Computed values

## Y₂Pb₂O₇ (yttrium lead oxide) (space group #227)
DFT-PBE results
ΔH_f: -1.83 eV atom⁻¹

## Zn₂Hg₂S₃Se (space group #156)
DFT-PBE results
ΔH_f: -0.41 eV atom⁻¹

## NbZrCSi (space group #160)
vdW-DF-cx results
remark: doubtful: it includes the strain energy of another functional's geometry
ΔH_f: -0.65 eV atom⁻¹

## HfZrTa₂Te₈ (hafnium zirconium tantalum telluride) (space group #10)
PBE+D3(BJ) results
ΔH_f: -0.56 eV atom⁻¹

## ordered SnS₀.₅Se₀.₅ (space group #166)
optB88-vdW results
ΔH_f: -0.61 eV atom⁻¹

## Sr2ScS3F (space group I4mm)
SevenNet-0 (machine-learned potential) results
ΔH_f: -2.29 eV atom⁻¹

## Pb2HfZrO6 (space group P4/mmm)
DFT-PBEsol results
ΔH_f: -2.58 eV atom⁻¹

## ordered Ba₀.₅Sr₀.₅Ge₃ (space group #225)
DFT-r2SCAN results
ΔH_f: -0.01 eV atom⁻¹

## HoSmCo₄P₄ (holmium samarium cobalt phosphide) (space group #123)
DFT-PBE results
ΔH_f: -1.03 eV atom⁻¹

## W2S3Se (space group P3m1)
DFT (LDA) results
ΔH_f: -0.93 eV atom⁻¹

## AgCuBr2 (space group P-4m2)
PBE+D3(BJ) results
ΔH_f: -0.29 eV atom⁻¹

## In₃Ge (indium germanide) (space group #225)
PET-OMat-S (machine-learned potential) results
ΔH_f: 0.11 eV atom⁻¹

## InScO2 (space group P63/mmc)
DFT-PBEsol results
ΔH_f: -2.53 eV atom⁻¹

## SnC₅Si₂ (space group #156)
PET-OMat-S (machine-learned potential) results
ΔH_f: 0.81 eV atom⁻¹

## ruthenium oxide (RuO₂) (space group #205)
DFT-r2SCAN results
ΔH_f: -1.12 eV atom⁻¹
measured: RuO2 (P42/mnm): formation enthalpy = -72.8 kcal/mol (298 K)

## intermetallic Ag₃Pd₃Sn₂ (space group #187)
DFT-r2SCAN results
ΔH_f: -0.21 eV atom⁻¹